Calculated properties

At the optB88-vdW//rev-vdW-DF2 level, the reaction Ru(Me-amd)2(CO)2(g) → Ru(s) + 2 C2H4(g) + 4 HCN(g) + 2 CO(g) + 3 H2(g) (Me-amd: N,N'-dimethylacetamidinate) (remark: this method missed its lab check, putting depositions too far uphill) shows a ΔEel for the reaction of 9.60 eV, a reaction free energy ΔG(T = 200 °C, pi = 1 bar for each gas) of 1.50 eV, a reaction free energy ΔG(T = 300 °C, pi = 1 bar for each gas) of 0.08 eV and a reaction free energy ΔG(T = 400 °C, pi = 1 bar for each gas) of -1.35 eV.
According to RPBE//rev-vdW-DF2, the reaction RhCp(CO)2(g) + 10 HCOOH(g) → Rh(s) + 17 CO(g) + 15/2 H2(g) + 5 H2O(g) (remark: this method missed its lab check, putting depositions too far uphill) has a ΔEel for the reaction of 14.26 eV, a reaction free energy ΔG(T = 200 °C, pi = 1 bar for each gas) of -0.72 eV, a reaction free energy ΔG(T = 300 °C, pi = 1 bar for each gas) of -3.32 eV and a reaction free energy ΔG(T = 400 °C, pi = 1 bar for each gas) of -5.94 eV.
According to r2SCAN+rVV10//rev-vdW-DF2, the reaction Mo(N(CH3)2)4(g) → Mo(s) + 2 HN(CH3)2(g) + 2 CH3NCH2(g) (remark: this method missed its lab check, putting depositions too far uphill) has a ΔEel for the reaction of 0.97 eV, a reaction free energy ΔG(T = 200 °C, pi = 1 bar for each gas) of -1.43 eV, a reaction free energy ΔG(T = 300 °C, pi = 1 bar for each gas) of -1.90 eV and a reaction free energy ΔG(T = 400 °C, pi = 1 bar for each gas) of -2.36 eV.
According to optB88-vdW//rev-vdW-DF2, the reaction Ir(MeCp)(cod)(g) + 75/2 O3(g) → Ir(s) + 14 CO2(g) + 75/2 O2(g) + 19/2 H2O(g) (cod: 1,5-cyclooctadiene) (remark: this method missed its lab check, putting depositions too far uphill) has a ΔEel for the reaction of -129.15 eV, a reaction free energy ΔG(T = 200 °C, pi = 1 bar for each gas) of -144.35 eV, a reaction free energy ΔG(T = 300 °C, pi = 1 bar for each gas) of -147.65 eV and a reaction free energy ΔG(T = 400 °C, pi = 1 bar for each gas) of -150.87 eV.
At the rev-vdW-DF2 level, the reaction 2 Ni(acac)2(g) + SiHCl3(g) + 3 H2(g) → Ni2Si(s) + 4 CH3C(O)CHCCH2(g) + 3 HCl(g) + 4 H2O(g) (acac: acetylacetonate) (remark: this method missed its lab check, putting depositions too far uphill) shows a ΔEel for the reaction of 7.39 eV, a reaction free energy ΔG(T = 200 °C, pi = 1 bar for each gas) of 2.53 eV, a reaction free energy ΔG(T = 300 °C, pi = 1 bar for each gas) of 1.55 eV and a reaction free energy ΔG(T = 400 °C, pi = 1 bar for each gas) of 0.59 eV.
At the rev-vdW-DF2 level, the reaction Nb(CH3O)5(g) + 4 SiH3Cl(g) → NbSi2(s) + 2 SiCl2(g) + 5 CO(g) + 27/2 H2(g) (remark: this method missed its lab check, putting depositions too far uphill) shows a ΔEel for the reaction of 11.83 eV, a reaction free energy ΔG(T = 200 °C, pi = 1 bar for each gas) of 0.38 eV, a reaction free energy ΔG(T = 300 °C, pi = 1 bar for each gas) of -1.56 eV and a reaction free energy ΔG(T = 400 °C, pi = 1 bar for each gas) of -3.51 eV.
According to optB88-vdW//rev-vdW-DF2, the reaction TaCp(CO)4(g) + 9/2 [Al(CH3)2Cl]2(g) + 5 H2(g) → Al3Ta(s) + 6 Al(CH3)3(g) + CpH(g) + 4 CO(g) + 9 HCl(g) (remark: this method missed its lab check, putting depositions too far uphill) has a ΔEel for the reaction of 20.28 eV, a reaction free energy ΔG(T = 200 °C, pi = 1 bar for each gas) of 12.57 eV, a reaction free energy ΔG(T = 300 °C, pi = 1 bar for each gas) of 11.07 eV and a reaction free energy ΔG(T = 400 °C, pi = 1 bar for each gas) of 9.60 eV.
According to RPBE//rev-vdW-DF2, the reaction 31 Ni(tmeda)Cl2(g) + 6 Si2Cl6(g) + 49 H2(g) → Ni31Si12(s) + 31 tmeda(g) + 98 HCl(g) (tmeda: tetramethylethylenediamine) (remark: this method missed its lab check, putting depositions too far uphill) has a ΔEel for the reaction of 14.07 eV, a reaction free energy ΔG(T = 200 °C, pi = 1 bar for each gas) of -25.78 eV, a reaction free energy ΔG(T = 300 °C, pi = 1 bar for each gas) of -33.41 eV and a reaction free energy ΔG(T = 400 °C, pi = 1 bar for each gas) of -40.96 eV.